Simulation summary

## tetragonal Na₃SbS₄
B3LYP results
remark: the highest of several in any direction
Γ-point LO phonon wavenumber: 392 cm⁻¹

## TbPO4 (I41/amd)
revPBE+D3 results
remark: the highest of several in any direction
Γ-point LO phonon wavenumber: 1149 cm⁻¹

## pyrochlore Nd₂Zr₂O₇
r2SCAN+rVV10 results
remark: the highest of several
Γ-point LO phonon wavenumber: 674 cm⁻¹

## CuFeS2 (I-42d)
r2SCAN+rVV10 results
remark: the highest of several in any direction; with PBEsol+U's ε∞
Γ-point LO phonon wavenumber: 390 cm⁻¹

## ordered chalcopyrite ZnSnP₂
HSE06+D3 results
remark: the highest of several in any direction
Γ-point LO phonon wavenumber: 384 cm⁻¹

## RbClO₃ (R3m)
r2SCAN+D4 results
remark: the highest of several in any direction
Γ-point LO phonon wavenumber: 1023 cm⁻¹

## rock-salt LaS
r2SCAN+D3 results
remark: the same as its TO mode, since it is a metal in this method
Γ-point LO phonon wavenumber: 265 cm⁻¹

## Cs₂SnI₆ double perovskite
RPBE results
remark: the highest of several
Γ-point LO phonon wavenumber: 156 cm⁻¹

## O3-LiCoO₂
BLYP results
remark: the highest of several in any direction
Γ-point LO phonon wavenumber: 601 cm⁻¹

## rock-salt EuTe
BEEF-vdW results
remark: the same as its TO mode, since it is a metal in this method
Γ-point LO phonon wavenumber: 97.9 cm⁻¹
expt.: EuTe (phase not stated): zone-centre LO phonon 145 cm⁻¹ (1.8 K, resonant Raman scattering)

## rock-salt TiN (Fm-3m)
optB88-vdW results
remark: the same as its TO mode, since it is a metal in this method
Γ-point LO phonon wavenumber: 515 cm⁻¹

## TiS₃ (titanium sulfide) (P2₁/m)
r2SCAN+rVV10 results
remark: the highest of several in any direction
Γ-point LO phonon wavenumber: 569 cm⁻¹